First-principles data

- amorphous SiO2 with 4.1 OH per nm², reaction O-H* + (O)2AlMe* → (O)3Al* + CH4 (later ligand exchange; following O-H* + AlMe3 → O-AlMe2* + CH4 and then O-H* + O-AlMe2* → (O)2AlMe* + CH4; the grafted Al is bonded to two O and one OH of the surface), 1.45 nm² cell: transition-state theory on RPBE//r2SCAN+rVV10 (remark: r2SCAN+rVV10 missed its lab check on barriers; one patch of a glass that a learned potential made) log k (base 10, s⁻¹), 100 °C -0.7, log k (base 10, s⁻¹), 200 °C 2.1, log k (base 10, s⁻¹), 300 °C 3.9, log k (base 10, s⁻¹), 400 °C 5.1
- β-Si3N4(10-10) with surface group densities of 4.5 nm⁻² for NH2 and 4.5 nm⁻² for NH, etch step (*N)3Si(NH2) + HF(g) + NH3(g) → (*N)3SiF + NH3(g) + NH3(g) (HF replacing NH2, with NH3 as the proton's relay), simulation cell of 1.32 nm²: rev-vdW-DF2//r2SCAN+rVV10 (remark: not checked against measurements) E(slab with both reactants co-adsorbed) − E(slab) − ΣE(isolated molecules) -1.40 eV, ΔE (separated reactants → separated products) -0.89 eV, ΔE_rxn (separated reactants → separated products, best site found) -1.04 eV, reaction energy from separated reactants to adsorbed products -1.61 eV, desorption energy E_des of both gas-phase products 0.72 eV
- Ti2AlC in P63/mmc, O trapped at a vacancy of C: PBEsol on rescaled r2SCAN geometries (remark: not checked against measurements) base-10 logarithm of the number of vacancies per host atom needed to bind half of the oxygen atoms at 100 °C -41.5, base-10 logarithm of the number of vacancies per host atom needed to bind half of the oxygen atoms at 400 °C -23.2, base-10 logarithm of the number of vacancies per host atom needed to bind half of the oxygen atoms at 800 °C -14.7
- Ge–OH bond cleavage in gas-phase Ge(OH): PBE0-D3(BJ)//ωB97X-D3(BJ) (remark: not checked against measurements; an atom's spin-orbit lowering may be too small) dissociation energy at 0 K 4.14 eV
- single Ru atom adsorbed on the Cu(100) surface at 1/4 ML Cl coverage: r2SCAN+rVV10 (remark: the added element's arrangement is assumed) adatom–Cl bond length (shortest) at the most stable site 2.33 angstrom, height above the topmost atom of the clean surface at the most stable adsorption site 0.12 angstrom, Bader charge at the lowest-energy site 0.40 e, abs(μ_spin) on the adatom (Hirshfeld, lowest site) 1.84 μ_B
- cleavage of boron from surface-bound BBB, with B2 and B both staying adsorbed, on tetragonal MoSi2(112) terminated by silicon: RPBE//rev-vdW-DF2 (remark: the saddle has no imaginary mode on a rigid slab; the surface itself rearranges; the barrier may be too low, as DFT didn't follow the whole path) forward activation barrier from the adsorbed reactant 1.12 eV
- decomposition of adsorbed COOH to adsorbed CO and adsorbed OH on the Co(0001) surface: optB88-vdW//rev-vdW-DF2 (remark: not checked against measurements) reaction energy at infinite separation of the adsorbed species -1.07 eV
- the gas-phase ion-pair formation e⁻ + SnHI → SnI⁺ + H⁻ + e⁻: PBE0-D3(BJ)//ωB97X-D3(BJ) (remark: not checked against measurements) thermochemical threshold at 0 K 8.82 eV
- Cp adsorbed on Rh(111): RPBE//rev-vdW-DF2 (remark: the same calculation in rev-vdW-DF2 missed its lab check) reaction energy of formation from gaseous CH4 and gaseous H2 5.55 eV
- gaseous BCl2(OEt)⁺, doublet, cation of: dichloro(ethoxy)borane: ωB97X-D3(BJ) ZPVE 2.013 eV
- wurtzite AlN in P63mc, Se on N's site, charge -1, no free-carrier scattering, 1e20 defects/cm³: r2SCAN + T-matrix and Boltzmann transport (remark: this method missed its lab check on dopants that give free carriers; the defect's scattering is probably a little low) phonon thermal conductivity normal to the c-axis at room temperature 116 W/(m K), lattice thermal conductivity along the c axis at room temperature 114 W/(m K)
- ZnO (zinc oxide), Zn-site vacancy neighboring an interstitial H atom (V_Zn–H_i), charge +1, spin 1, about Cs symmetry, nucleus: H with 1 O at 0.98 Å, part of the defect, 2.81 Å from the atom with the most spin: HSE06 hybrid DFT weakest principal component of the ¹H hyperfine interaction 0.46 MHz, median-magnitude eigenvalue of A(¹H) 2.64 MHz, ¹H A-tensor principal component of greatest magnitude -2.81 MHz
- the aqueous conversion of [HfF(OH)4(H2O)]⁻ (octahedral, singlet) to [HfF(OH)4]⁻ (trigonal bipyramidal, singlet), balanced by liquid water: ωB97M-V/SMD//B3LYP-D4 with no outer waters (remark: not checked against measurements) standard Gibbs free energy change at 25 °C 9.2 kJ mol⁻¹
- m-zirconia, Li replacing Zr (Li_Zr), lowest-energy configuration for each charge state: HSE06 hybrid DFT (remark: a charge isn't stable at this strain; not checked against measurements) strain-induced shift in formation energy under +2% in-plane biaxial strain on (001), q = -1, E_F = E_VBM -103 meV
- all-amorphous HfO2-on-InGaZnO4 stack, interstitial H (charge +1; 5.8 Å into the amorphous InGaZnO4 from the interface; nearest its centre are H at 0.0 Å, O at 1.0 Å and O at 1.8 Å) in a stack: PBEsol on HSE06 geometries (remark: atoms' shifts narrowly missed their lab check; one small model of the interface; includes a wider rearrangement of the stack) defect-induced initial-state ΔE_B(O 1s) for one atom at a distance of 3.4 Å from the defect center 0.23 eV, defect-induced initial-state ΔE_B(O 1s) for one atom at a distance of 3.6 Å from the defect center 0.06 eV, defect-induced initial-state ΔE_B(Ga 2p) for one atom at a distance of 3.7 Å from the defect center 0.18 eV, defect-induced initial-state ΔE_B(O 1s) for one atom at a distance of 3.8 Å from the defect center 0.14 eV
- gas-phase reaction Si(NMe2)3(NEt2) → Si(NHEt)(NMe2)3 + C2H4: ωB97M(2)//PBE0-D3(BJ) (remark: not checked against measurements) ΔH‡ (298 K), one step 284.5 kJ mol⁻¹
- amorphous InGaZnO4 of low density (5.53 g/cm³), Zn atom (bonded to 4 O at 1.91 to 2.09 Å), defect-free, quenched sample 8: LAK on r2SCAN geometries (remark: such values missed their lab check; a learned potential made the glass) ⁶⁷Zn quadrupolar coupling constant C_Q 20.5 MHz
- cubic BAs in F-43m, interstitial Si, charge +2, no free-carrier scattering, 1e20 defects/cm³: HSE06 (partly with r2SCAN force constants) + T-matrix and Boltzmann transport (remark: the same calculation in r2SCAN missed its lab check on dopants that give free carriers; from a small supercell, whose images affect the defect strongly) average rate of phonon scattering by defects at 1.5 THz from bond-stiffness changes alone 0.20 ns⁻¹, average rate of phonon scattering by defects at 2 THz from bond-stiffness changes alone 0.68 ns⁻¹, average rate of phonon scattering by defects at 3 THz from bond-stiffness changes alone 4.9 ns⁻¹, average rate of phonon scattering by defects at 4 THz from bond-stiffness changes alone 38 ns⁻¹, average rate of phonon scattering by defects at 6 THz from bond-stiffness changes alone 120 ns⁻¹, average rate of phonon scattering by defects at 8 THz from bond-stiffness changes alone 100 ns⁻¹
- gas-phase dissociation BH2(NEtMe)⁺ → BH(NEtMe) + H⁺: ωB97M-V//ωB97X-D3(BJ) (remark: not checked against measurements) fragmentation energy at 0 K 9.01 eV
- hydrogen ad-atom on a single freestanding sheet of 2H-phase MoSe2: r2SCAN+rVV10 + SOC (remark: the same atoms are lower as another defect; such values missed their lab check) E(+/0) - E_VBM 0.60 eV, E_CBM - E(+/0) 0.86 eV, CTL (+1/0) w.r.t. vacuum -4.88 eV, E(0/−) - E_VBM 1.43 eV, E_CBM - E(0/−) 0.03 eV, CTL (0/-1) w.r.t. vacuum -4.05 eV
- HF-mediated Si–N bond breaking with H3O⁺ participation in the Si(NH2)2(OH)-NH2 cluster model of SiN_x in aqueous media, associative mechanism, 3 additional explicit waters, preformed etchant complex at 1 mol/L: r2SCAN-D4/SMD//B3LYP-D4 (remark: this method missed its lab check; another path, with a much lower barrier, may be taken instead; ωB97M-V's Si-N barriers are far below those from measured etch rates) activation free energy at 25 °C (largest rise from the reactants or any earlier minimum) 50.9 kJ mol⁻¹, log10 of the Eyring rate constant per bond (s⁻¹) at 25 °C and 1 M preassociated etchant 3.9
- Ni(acac)2 adsorbed on Al/Ni-terminated NiAl(110) precovered with 12.2 Al per nm², 1.64 nm² cell, acac: acetylacetonate: rev-vdW-DF2 (remark: this method missed its lab check on clean surfaces; an adsorbed state may be short-lived) adsorption energy ΔE_ads (exothermic negative) -3.26 eV
- tricarbonyl(2,3-dimethylbutadiene)ruthenium adsorbed on amorphous HfO2 with 6.7 OH per nm², molecular adsorption, coverage 0.84 nm⁻²: RPBE-D3//r2SCAN+rVV10 (remark: not checked against measurements; one small patch, and a learned potential made the glass) adsorbate binding energy E_b (more negative = stronger binding) -1.06 eV
- Ru (ruthenium) in #194, Na diffusion by exchange with a vacancy, on the Ru sublattice, in a pair with one Ru vacancy: r2SCAN meta-GGA Bader charge on Na at the saddle point 0.74 e, Na magnetic moment at the saddle point 0.0 μ_B, relaxation volume ΔV_rel at the transition state 1.8 Å³, closest Na-Ru contact in the saddle-point configuration 2.63 angstrom